{"formula": "amorphous SiO2 with 4.1 OH/nm²", "case": "band of the antisymmetric C-H stretch of CH2 bonded to C and O (mixed with the antisymmetric C-H stretch of CH3 bonded to C; one mode per cell) at the reacting site after the step O-H* + SiMe3(OEt) → O-SiMe2(OEt)* + CH4, cell area 1.5 nm²", "xc": "rev-vdW-DF2", "remark": "not checked against measurements; one small patch, and a learned potential made the glass; the product may have lower forms", "infrared band strength per cell for out-of-plane polarisation [km/mol]": 0.3}